Simulation summary

[r2SCAN molecular dynamics] bare germanium (100) with p(2×2) dimer buckling, recoil ejection of Ge from the surface, outermost Ge atom (3 Ge–Ge bonds to the surface) given a recoil energy of 6.674 eV along the outward normal, 1.28 nm² cell, 0 K, single trajectory: kinetic energy of the Ge along the normal (at 144.48 fs) = 0.79 eV, kinetic energy of the Ge along the normal (at 177.44 fs) = 0.59 eV, kinetic energy of the Ge along the normal (at 224.69 fs) = 0.43 eV
[r2SCAN molecular dynamics] Si₀.₅Ge₀.₅(100)-p(2×2) (clean, buckled dimers), recoil ejection of Ge from the surface, kick along the outward normal to the Ge atom, which has 2 Ge-Ge and 1 Ge-Si bonds to the surface and is outermost, 1.22 nm² cell at 0 K, one trajectory after a recoil of 7.518 eV: kinetic energy of the Ge along the normal (at 131.34 fs) = 0.81 eV, kinetic energy of the Ge along the normal (at 171.09 fs) = 0.47 eV